Relaxed structures from a DFT study of HF adsorbed on Si-terminated tetragonal MoSi2(112) precovered with 9.7 F per nm²

They can include metastable forms and reference structures, such as a clean host or a free molecule. Learned potentials proposed many of the starting structures, and made any amorphous part.

A slab (F13HMo24Si60), relaxed in rev-vdW-DF2 with the first 48 atoms held:
98
Lattice="12.8556 0 0 -3.222 9.6417 0 0 0 25" pbc="T T F"
Si 3.178 3.18 6
Si 9.606 3.18 6
Si -0.039 6.394 6
Si 6.389 6.394 6
Si 3.172 9.608 6
Si 9.6 9.608 6
Si 5.609 2.397 6.673
Si 12.036 2.397 6.673
Si 2.392 5.611 6.673
Si 8.82 5.611 6.673
Si -0.825 8.825 6.673
Si 5.603 8.825 6.673
Mo 1.581 1.583 7.321
Mo 8.009 1.583 7.321
Mo 4.793 4.797 7.321
Mo 11.22 4.797 7.321
Mo 1.576 8.011 7.321
Mo 8.004 8.011 7.321
Si 3.982 0.769 7.968
Si 10.41 0.769 7.968
Si 0.765 3.983 7.968
Si 7.193 3.983 7.968
Si 3.977 7.197 7.968
Si 10.404 7.197 7.968
Si 3.196 3.199 8.641
Si 9.624 3.199 8.641
Si -0.02 6.413 8.641
Si 6.407 6.413 8.641
Si 3.191 9.627 8.641
Si 9.619 9.627 8.641
Mo 5.597 2.385 9.289
Mo 12.024 2.385 9.289
Mo 2.38 5.599 9.289
Mo 8.808 5.599 9.289
Mo -0.836 8.813 9.289
Mo 5.591 8.813 9.289
Si 1.57 1.571 9.937
Si 7.997 1.571 9.937
Si 4.781 4.785 9.937
Si 11.209 4.785 9.937
Si 1.564 7.999 9.937
Si 7.992 7.999 9.937
Si 4 0.787 10.609
Si 10.428 0.787 10.609
Si 0.784 4.001 10.609
Si 7.212 4.001 10.609
Si 3.995 7.215 10.609
Si 10.423 7.215 10.609
Mo 3.2 3.199 11.249
Mo 9.605 3.179 11.229
Mo -0.034 6.392 11.224
Mo 6.388 6.398 11.221
Mo 3.172 9.624 11.258
Mo 9.625 9.617 11.283
Si 5.614 2.393 11.877
Si 2.386 5.62 11.852
Si 5.596 8.825 11.852
Si 12.036 2.378 11.962
Si 8.814 5.613 11.966
Si -0.85 8.817 12.012
Si 1.646 1.629 12.521
Si 11.222 4.794 12.652
Si 7.955 7.949 12.668
Si 1.569 8.008 12.71
Si 8.002 1.581 12.758
Si 4.779 4.793 12.755
Mo 10.419 0.779 13.126
Mo 0.826 4.013 13.139
Mo 3.993 7.213 13.114
Mo 4.041 0.821 13.161
Mo 7.199 4.021 13.179
Mo -2.387 7.255 13.261
Si -0.005 6.284 13.735
Si 3.156 3.139 13.818
Si 9.572 3.314 13.754
Si 6.346 6.427 13.79
Si 3.171 9.569 13.829
Si 9.385 9.456 13.917
Si 2.581 5.564 14.447
Si 5.685 2.483 14.489
Si 5.658 8.889 14.479
F 0.617 0.762 14.993
Si 11.263 2.119 14.972
F -0.265 3.157 15.004
F -0.118 9.516 15.12
F 9.331 6.087 15.188
Si -1.077 8.159 15.326
Si 8.083 4.967 15.392
F 5.585 2.382 16.099
F 2.503 5.53 16.058
F 0.012 7.227 16.115
F 5.539 8.828 16.082
F 8.396 8.686 16.258
F 7.092 5.783 16.378
F 11.042 1.987 16.538
F 8.749 3.961 16.464
F -1.942 8.519 16.664
H 9.239 8.573 16.683

A slab (F13HMo24Si60), relaxed in rev-vdW-DF2 with the first 48 atoms held:
98
Lattice="12.8556 0 0 -3.222 9.6417 0 0 0 25" pbc="T T F"
Si 3.178 3.18 6
Si 9.606 3.18 6
Si -0.039 6.394 6
Si 6.389 6.394 6
Si 3.172 9.608 6
Si 9.6 9.608 6
Si 5.609 2.397 6.673
Si 12.036 2.397 6.673
Si 2.392 5.611 6.673
Si 8.82 5.611 6.673
Si -0.825 8.825 6.673
Si 5.603 8.825 6.673
Mo 1.581 1.583 7.321
Mo 8.009 1.583 7.321
Mo 4.793 4.797 7.321
Mo 11.22 4.797 7.321
Mo 1.576 8.011 7.321
Mo 8.004 8.011 7.321
Si 3.982 0.769 7.968
Si 10.41 0.769 7.968
Si 0.765 3.983 7.968
Si 7.193 3.983 7.968
Si 3.977 7.197 7.968
Si 10.404 7.197 7.968
Si 3.196 3.199 8.641
Si 9.624 3.199 8.641
Si -0.02 6.413 8.641
Si 6.407 6.413 8.641
Si 3.191 9.627 8.641
Si 9.619 9.627 8.641
Mo 5.597 2.385 9.289
Mo 12.024 2.385 9.289
Mo 2.38 5.599 9.289
Mo 8.808 5.599 9.289
Mo -0.836 8.813 9.289
Mo 5.591 8.813 9.289
Si 1.57 1.571 9.937
Si 7.997 1.571 9.937
Si 4.781 4.785 9.937
Si 11.209 4.785 9.937
Si 1.564 7.999 9.937
Si 7.992 7.999 9.937
Si 4 0.787 10.609
Si 10.428 0.787 10.609
Si 0.784 4.001 10.609
Si 7.212 4.001 10.609
Si 3.995 7.215 10.609
Si 10.423 7.215 10.609
Mo 3.199 3.191 11.248
Mo 9.604 3.171 11.235
Mo 6.38 6.396 11.222
Mo 3.176 9.628 11.246
Mo -0.02 6.412 11.292
Mo 9.629 9.615 11.3
Si 5.589 8.822 11.847
Si 5.619 2.391 11.872
Si 2.377 5.613 11.878
Si 12.037 2.369 11.97
Si 8.79 5.607 11.951
Si -0.838 8.819 12.018
Si 1.637 1.628 12.524
Si 11.168 4.732 12.598
Si 1.622 8.055 12.576
Si 4.78 4.78 12.748
Si 7.938 7.94 12.675
Si 7.989 1.569 12.76
Mo 10.41 0.767 13.133
Mo 0.834 4.014 13.149
Mo 3.988 7.213 13.117
Mo 4.049 0.829 13.154
Mo 7.196 4.018 13.182
Mo -2.408 7.243 13.232
Si 3.183 3.118 13.815
Si 9.551 3.286 13.772
Si -0.193 6.124 13.811
Si 6.335 6.424 13.791
Si 3.148 9.545 13.85
Si 9.383 9.46 13.881
Si 5.722 2.455 14.496
Si 2.731 5.444 14.455
Si 5.621 8.897 14.451
Si 11.244 2.104 14.979
F -0.259 3.091 15.045
F 3.069 0.001 15.096
F 9.328 6.13 15.148
Si -1.076 8.258 15.115
F 0.516 0.598 15.156
Si 8.086 5.005 15.376
F 0.346 7.27 15.374
F 5.61 2.382 16.105
F 2.617 5.444 16.067
F 5.504 8.825 16.091
F 7.112 5.853 16.362
F 10.989 1.927 16.54
F 8.756 4.021 16.467
F 2.835 8.968 16.521
F -1.642 8.196 16.598
H 3.752 8.847 16.717

A slab (F13HMo24Si60), relaxed in rev-vdW-DF2 with the first 48 atoms held:
98
Lattice="12.8556 0 0 -3.222 9.6417 0 0 0 25" pbc="T T F"
Si 3.178 3.18 6
Si 9.606 3.18 6
Si -0.039 6.394 6
Si 6.389 6.394 6
Si 3.172 9.608 6
Si 9.6 9.608 6
Si 5.609 2.397 6.673
Si 12.036 2.397 6.673
Si 2.392 5.611 6.673
Si 8.82 5.611 6.673
Si -0.825 8.825 6.673
Si 5.603 8.825 6.673
Mo 1.581 1.583 7.321
Mo 8.009 1.583 7.321
Mo 4.793 4.797 7.321
Mo 11.22 4.797 7.321
Mo 1.576 8.011 7.321
Mo 8.004 8.011 7.321
Si 3.982 0.769 7.968
Si 10.41 0.769 7.968
Si 0.765 3.983 7.968
Si 7.193 3.983 7.968
Si 3.977 7.197 7.968
Si 10.404 7.197 7.968
Si 3.196 3.199 8.641
Si 9.624 3.199 8.641
Si -0.02 6.413 8.641
Si 6.407 6.413 8.641
Si 3.191 9.627 8.641
Si 9.619 9.627 8.641
Mo 5.597 2.385 9.289
Mo 12.024 2.385 9.289
Mo 2.38 5.599 9.289
Mo 8.808 5.599 9.289
Mo -0.836 8.813 9.289
Mo 5.591 8.813 9.289
Si 1.57 1.571 9.937
Si 7.997 1.571 9.937
Si 4.781 4.785 9.937
Si 11.209 4.785 9.937
Si 1.564 7.999 9.937
Si 7.992 7.999 9.937
Si 4 0.787 10.609
Si 10.428 0.787 10.609
Si 0.784 4.001 10.609
Si 7.212 4.001 10.609
Si 3.995 7.215 10.609
Si 10.423 7.215 10.609
Mo 3.2 3.199 11.249
Mo 9.605 3.18 11.229
Mo -0.034 6.392 11.223
Mo 6.388 6.398 11.221
Mo 3.172 9.624 11.258
Mo 9.625 9.617 11.283
Si 5.614 2.393 11.877
Si 2.386 5.62 11.852
Si 5.595 8.826 11.852
Si 12.036 2.379 11.962
Si 8.814 5.612 11.966
Si -0.85 8.817 12.012
Si 1.645 1.63 12.521
Si 11.222 4.794 12.652
Si 1.568 8.008 12.712
Si 7.956 7.95 12.666
Si 8.001 1.581 12.759
Si 4.779 4.795 12.755
Mo 10.419 0.78 13.126
Mo 0.826 4.013 13.139
Mo 3.993 7.214 13.114
Mo 4.04 0.821 13.161
Mo 7.198 4.022 13.179
Mo -2.388 7.255 13.26
Si -0.005 6.286 13.735
Si 3.155 3.141 13.818
Si 9.571 3.316 13.753
Si 6.347 6.429 13.791
Si 3.17 9.569 13.828
Si 9.385 9.457 13.917
Si 2.578 5.567 14.447
Si 5.681 2.486 14.489
Si 5.659 8.888 14.479
F 0.617 0.764 14.991
Si 11.262 2.121 14.971
F -0.265 3.158 15.004
F -0.119 9.513 15.121
F 9.332 6.089 15.186
Si -1.079 8.158 15.328
Si 8.082 4.97 15.391
F 5.579 2.388 16.099
F 2.499 5.535 16.058
F 0.005 7.223 16.12
F 5.533 8.836 16.082
F 8.388 8.69 16.259
F 7.09 5.789 16.374
F 11.039 1.991 16.538
F 8.747 3.965 16.466
F -1.948 8.521 16.663
H 9.23 8.573 16.684

A slab (F13HMo24Si60), relaxed in rev-vdW-DF2 with the first 48 atoms held:
98
Lattice="12.8556 0 0 -3.222 9.6417 0 0 0 25" pbc="T T F"
Si 3.178 3.18 6
Si 9.606 3.18 6
Si -0.039 6.394 6
Si 6.389 6.394 6
Si 3.172 9.608 6
Si 9.6 9.608 6
Si 5.609 2.397 6.673
Si 12.036 2.397 6.673
Si 2.392 5.611 6.673
Si 8.82 5.611 6.673
Si -0.825 8.825 6.673
Si 5.603 8.825 6.673
Mo 1.581 1.583 7.321
Mo 8.009 1.583 7.321
Mo 4.793 4.797 7.321
Mo 11.22 4.797 7.321
Mo 1.576 8.011 7.321
Mo 8.004 8.011 7.321
Si 3.982 0.769 7.968
Si 10.41 0.769 7.968
Si 0.765 3.983 7.968
Si 7.193 3.983 7.968
Si 3.977 7.197 7.968
Si 10.404 7.197 7.968
Si 3.196 3.199 8.641
Si 9.624 3.199 8.641
Si -0.02 6.413 8.641
Si 6.407 6.413 8.641
Si 3.191 9.627 8.641
Si 9.619 9.627 8.641
Mo 5.597 2.385 9.289
Mo 12.024 2.385 9.289
Mo 2.38 5.599 9.289
Mo 8.808 5.599 9.289
Mo -0.836 8.813 9.289
Mo 5.591 8.813 9.289
Si 1.57 1.571 9.937
Si 7.997 1.571 9.937
Si 4.781 4.785 9.937
Si 11.209 4.785 9.937
Si 1.564 7.999 9.937
Si 7.992 7.999 9.937
Si 4 0.787 10.609
Si 10.428 0.787 10.609
Si 0.784 4.001 10.609
Si 7.212 4.001 10.609
Si 3.995 7.215 10.609
Si 10.423 7.215 10.609
Mo 3.2 3.191 11.25
Mo 9.602 3.173 11.234
Mo 6.379 6.394 11.221
Mo 3.177 9.627 11.247
Mo -0.02 6.411 11.293
Mo 9.63 9.615 11.3
Si 5.62 2.391 11.866
Si 2.377 5.614 11.88
Si 5.589 8.821 11.852
Si 12.038 2.369 11.969
Si 8.79 5.607 11.95
Si -0.84 8.818 12.016
Si 1.638 1.628 12.525
Si 11.168 4.732 12.599
Si 1.622 8.056 12.575
Si 4.781 4.782 12.742
Si 7.934 7.939 12.682
Si 7.992 1.566 12.761
Mo 10.41 0.769 13.128
Mo 0.834 4.014 13.149
Mo 3.989 7.212 13.122
Mo 4.05 0.828 13.15
Mo 7.196 4.017 13.185
Mo -2.409 7.242 13.232
Si 3.188 3.118 13.816
Si 9.553 3.284 13.771
Si -0.193 6.123 13.811
Si 6.335 6.42 13.792
Si 3.154 9.538 13.852
Si 9.381 9.46 13.88
Si 5.735 2.43 14.469
Si 2.732 5.442 14.46
Si 5.645 8.89 14.476
Si 11.245 2.1 14.979
F -0.257 3.088 15.042
F 3.061 0.005 15.09
F 9.335 6.127 15.149
Si -1.078 8.257 15.111
F 0.511 0.594 15.159
Si 8.092 5.004 15.375
F 0.35 7.273 15.364
F 5.645 2.274 16.109
F 2.605 5.435 16.07
F 5.628 8.818 16.085
F 7.116 5.847 16.359
F 10.992 1.927 16.54
F 8.758 4.016 16.466
F 2.501 9.265 16.53
F -1.633 8.195 16.598
H 5.675 0.545 16.736

A slab (F13HMo24Si60), relaxed in rev-vdW-DF2 with the first 48 atoms held:
98
Lattice="12.8556 0 0 -3.222 9.6417 0 0 0 25" pbc="T T F"
Si 3.178 3.18 6
Si 9.606 3.18 6
Si -0.039 6.394 6
Si 6.389 6.394 6
Si 3.172 9.608 6
Si 9.6 9.608 6
Si 5.609 2.397 6.673
Si 12.036 2.397 6.673
Si 2.392 5.611 6.673
Si 8.82 5.611 6.673
Si -0.825 8.825 6.673
Si 5.603 8.825 6.673
Mo 1.581 1.583 7.321
Mo 8.009 1.583 7.321
Mo 4.793 4.797 7.321
Mo 11.22 4.797 7.321
Mo 1.576 8.011 7.321
Mo 8.004 8.011 7.321
Si 3.982 0.769 7.968
Si 10.41 0.769 7.968
Si 0.765 3.983 7.968
Si 7.193 3.983 7.968
Si 3.977 7.197 7.968
Si 10.404 7.197 7.968
Si 3.196 3.199 8.641
Si 9.624 3.199 8.641
Si -0.02 6.413 8.641
Si 6.407 6.413 8.641
Si 3.191 9.627 8.641
Si 9.619 9.627 8.641
Mo 5.597 2.385 9.289
Mo 12.024 2.385 9.289
Mo 2.38 5.599 9.289
Mo 8.808 5.599 9.289
Mo -0.836 8.813 9.289
Mo 5.591 8.813 9.289
Si 1.57 1.571 9.937
Si 7.997 1.571 9.937
Si 4.781 4.785 9.937
Si 11.209 4.785 9.937
Si 1.564 7.999 9.937
Si 7.992 7.999 9.937
Si 4 0.787 10.609
Si 10.428 0.787 10.609
Si 0.784 4.001 10.609
Si 7.212 4.001 10.609
Si 3.995 7.215 10.609
Si 10.423 7.215 10.609
Mo 9.605 3.177 11.228
Mo -0.034 6.391 11.222
Mo 6.388 6.397 11.216
Mo 3.201 3.202 11.253
Mo 3.173 9.624 11.261
Mo 9.625 9.621 11.278
Si 2.386 5.624 11.845
Si 5.611 2.39 11.882
Si 5.598 8.825 11.85
Si 12.033 2.385 11.962
Si 8.812 5.61 11.964
Si -0.846 8.815 12.01
Si 1.649 1.64 12.52
Si 11.22 4.796 12.655
Si 7.95 7.948 12.675
Si 1.568 8.006 12.733
Si 8.002 1.58 12.753
Si 4.778 4.792 12.757
Mo 10.423 0.777 13.129
Mo 0.821 4.023 13.142
Mo 3.998 7.214 13.107
Mo 4.036 0.817 13.171
Mo 7.199 4.018 13.178
Mo -2.399 7.253 13.243
Si -0.02 6.311 13.742
Si 3.153 3.148 13.829
Si 9.572 3.314 13.756
Si 6.343 6.424 13.783
Si 9.426 9.481 13.86
Si 3.17 9.564 13.851
Si 2.535 5.604 14.42
Si 5.696 2.469 14.497
Si 5.647 8.9 14.474
F 0.632 0.81 14.936
Si 11.271 2.113 14.97
F -0.276 3.175 15.011
F -0.15 9.475 15.119
F 9.319 6.116 15.167
Si 8.084 4.985 15.384
Si -1.164 8.164 15.358
F 2.449 5.707 16.05
F 5.587 2.402 16.106
F 5.642 8.806 16.081
F -0.14 7.184 16.177
F 7.093 5.813 16.363
F 11.063 1.939 16.535
F 8.758 3.993 16.463
F 2.495 8.567 16.489
F -2.115 8.556 16.582
H 2.402 7.644 16.652
